First-principles data

compound, space group, system, functional, remark, result
Cd3Zn3SSe5, No. 156, "neutral V_Se (site 2 of 5), 36 atoms per supercell", r2SCAN, -, average outward relaxation of the first-neighbor shell around the defect -0.032 Å; maximum host-atom displacement 0.885 Å
IrNi5, No. 189, "neutral Ni_Ir, 36-site supercell, μ_Ir at the Ir-rich limit", BEEF-vdW, doubtful: it includes the strain energy of another functional's geometry, ΔEf -0.2 eV